We ran HSE06 on r²SCAN geometries on an O atom (bonded to 3 In and 1 Ga; 3.51 Å from the defect) at interstitial H (charge +1; as a hydroxyl; nearest metals Ga at 2.4 Å, In at 2.7 Å, Ga at 2.8 Å, In at 2.9 Å and In at 3.1 Å) in In-Ga-O in the amorphous phase (In:Ga at. ratio 1:1) (remark: such values missed their lab check; a learned potential made the glass; includes a lasting rearrangement of the glass) and found that its ¹⁷O quadrupolar coupling constant C_Q is 3.79 MHz.
We ran r²SCAN with semicore states on an O atom (bonded to 2 In and 1 Ga at 1.84 to 2.20 Å) in amorphous InGaZnO4 (pristine, quenched model 5) (remark: such values missed their lab check; a learned potential made the glass) and found that its ¹⁷O quadrupolar coupling constant C_Q is 4.25 MHz.
When an O atom (bonded to 2 In and 1 Zn; 2.56 Å from the defect) at interstitial H (charge -1; as H on metal; nearest metals In at 2.1 Å, In at 2.2 Å, In at 2.2 Å, In at 2.9 Å and Zn at 2.9 Å) in amorphous mixed oxide of indium, gallium and zinc in the atomic proportions 5:1:6 is calculated with HSE06 on r²SCAN geometries (remark: such values missed their lab check; a learned potential made the glass; usually not the lowest form at this charge), the ¹⁷O quadrupolar coupling constant C_Q is 5.59 MHz.
When an O atom (bonded to 4 In; 3.78 Å from the defect) at an O vacancy holding one H (charge -1; as H on metal; the missing O was bonded to 3 In; nearest metals In at 2.1 Å, In at 2.4 Å, In at 2.5 Å, In at 3.2 Å and In at 3.6 Å) in amorphous In2O3 is calculated with r2SCAN (remark: such values missed their lab check; a learned potential made the glass; it may ionize in a larger cell; metals trap two of the electrons, and in HSE06 such forms are almost never as stable as charge +1; includes a lasting rearrangement of the glass), the ¹⁷O quadrupolar coupling constant C_Q is -1.47 MHz and the quadrupolar asymmetry is 0.81.
When an O atom (bonded to 3 Ga; 3.04 Å from the defect) at an O vacancy (charge 0; the missing O was bonded to 1 In and 2 Ga; nearest metals Ga at 1.5 Å, Ga at 1.5 Å, In at 2.3 Å, Ga at 2.7 Å and Ga at 3.5 Å) in amorphous mixed oxide of indium, gallium and zinc in the atomic proportions 2:3:1 is calculated with HSE06 on r²SCAN geometries (remark: such values missed their lab check; a learned potential made the glass), the ¹⁷O quadrupolar coupling constant C_Q is 4.53 MHz.
We ran LAK on r²SCAN geometries on an O atom (bonded to 4 In at 2.08 to 2.53 Å) in amorphous mixed oxide of indium, gallium and zinc in the atomic proportions 5:1:3 (pristine, quenched model 2) (remark: such values missed their lab check; a learned potential made the glass; the sign means little, as η is near 1) and found that its ¹⁷O quadrupolar coupling constant C_Q is 2.75 MHz.
We ran r2SCAN on an O atom (bonded to 3 In and 1 Zn; to 2 In and 2 Zn without the defect; 2.56 Å from the defect) at interstitial H (charge -1; as a hydroxyl; nearest metals Zn at 2.4 Å, Zn at 2.5 Å, In at 2.6 Å, In at 2.6 Å and In at 2.8 Å) in amorphous In-Zn oxide (In:Zn = 1:2) (remark: such values missed their lab check; a learned potential made the glass; it may ionize in a larger cell; metals trap two of the electrons, and in HSE06 such forms are almost never as stable as charge +1; includes a lasting rearrangement of the glass) and found that its ¹⁷O quadrupolar coupling constant C_Q is 1.81 MHz and its quadrupolar asymmetry is 0.81.
When an O atom (bonded to 3 In; 3.01 Å from the defect) at an O vacancy (charge 0; the missing O was bonded to 2 In and 1 Ga; nearest metals In at 1.7 Å, In at 1.8 Å, Ga at 2.4 Å, In at 3.0 Å and Ga at 3.4 Å) in amorphous mixed oxide of indium, gallium and zinc in the atomic proportions 3:2:1 is calculated with HSE06 on r²SCAN geometries (remark: such values missed their lab check; a learned potential made the glass), the ¹⁷O quadrupolar coupling constant C_Q is -3.97 MHz.
When an O atom (bonded to 2 In and 1 Zn at 1.91 to 2.11 Å) in amorphous In-Ga-Zn oxide (In:Ga:Zn = 4:1:1) (defect-free, quenched sample 2) is calculated with r2SCAN (remark: such values missed their lab check; a learned potential made the glass), the ¹⁷O quadrupolar coupling constant C_Q is 5.58 MHz and the quadrupolar asymmetry is 0.50.
We ran HSE06 on r²SCAN geometries on an O atom (bonded to 2 In and 1 Ga; 3.85 Å from the defect) at an O vacancy (charge 0; the missing O was bonded to 1 Ga and 2 Zn; nearest metals Ga at 1.6 Å, Zn at 1.6 Å, Zn at 2.8 Å, Zn at 3.0 Å and Zn at 3.3 Å) in amorphous mixed oxide of indium, gallium and zinc in the atomic proportions 2:1:1 (remark: such values missed their lab check; a learned potential made the glass) and found that its ¹⁷O quadrupolar coupling constant C_Q is 5.31 MHz.
When an O atom (bonded to 3 In; to 4 In without the defect; 1.91 Å from the defect) at interstitial H (charge -1; as a hydroxyl; nearest metals In at 2.5 Å, Zn at 2.7 Å, In at 2.7 Å, In at 2.8 Å and Zn at 3.1 Å) in amorphous mixed oxide of indium, gallium and zinc in the atomic proportions 3:1:1 is calculated with r2SCAN (remark: such values missed their lab check; a learned potential made the glass; it may ionize in a larger cell; metals trap two of the electrons, and in HSE06 such forms are almost never as stable as charge +1), the ¹⁷O quadrupolar coupling constant C_Q is 3.88 MHz and the quadrupolar asymmetry is 0.46.
When an O atom (bonded to 4 In at 2.18 to 2.25 Å) in In-Zn-O in the amorphous phase (In:Zn at. ratio 1:3) (pristine, quenched model 3) is calculated with r²SCAN with semicore states (remark: such values missed their lab check; a learned potential made the glass), the ¹⁷O quadrupolar coupling constant C_Q is -2.13 MHz.
We ran LAK on r²SCAN geometries on an O atom (neighbours Ga at 1.81 Å (which has 4 O), Ga at 1.90 Å (3 O), Ga at 2.04 Å (5 O); 2.89 Å from the defect) at an O vacancy (charge 0; the missing O was bonded to 1 In and 2 Ga; nearest metals Ga at 1.3 Å, Ga at 1.6 Å, In at 2.2 Å, In at 3.4 Å and Ga at 3.4 Å) in amorphous mixed oxide of indium, gallium and zinc in the atomic proportions 1:4:1 (remark: such values missed their lab check; a learned potential made the glass) and found that its ¹⁷O quadrupolar coupling constant C_Q is 5.12 MHz and its quadrupolar asymmetry is 0.34.
We ran LAK on r²SCAN geometries on an O atom (bonded to 3 Ga; 3.53 Å from the defect) at an O vacancy (charge 0; the missing O was bonded to 3 Ga; nearest metals Ga at 1.5 Å, Ga at 1.6 Å, Ga at 2.5 Å, Ga at 3.3 Å and Ga at 3.3 Å) in amorphous Ga2O3 (remark: such values missed their lab check; a learned potential made the glass) and found that its ¹⁷O quadrupolar coupling constant C_Q is -5.04 MHz.
We ran LAK on r²SCAN geometries on an O atom (bonded to 2 Ga and 1 Zn; 2.74 Å from the defect) at an O vacancy (charge +2; the missing O was bonded to 2 In and 1 Ga; nearest metals Ga at 2.0 Å, In at 2.0 Å, In at 2.9 Å, In at 3.4 Å and Ga at 3.5 Å) in amorphous mixed oxide of indium, gallium and zinc in the atomic proportions 1:2:1 (remark: such values missed their lab check; a learned potential made the glass; includes a lasting rearrangement of the glass) and found that its ¹⁷O quadrupolar coupling constant C_Q is 4.33 MHz.
We ran HSE06 on r²SCAN geometries on an O atom (bonded to 3 Ga at 1.87 to 1.95 Å) in amorphous In-Ga-Zn oxide (In:Ga:Zn = 2:2:1) (defect-free, quenched sample 7) (remark: such values missed their lab check; a learned potential made the glass) and found that its ¹⁷O quadrupolar coupling constant C_Q is 6.66 MHz.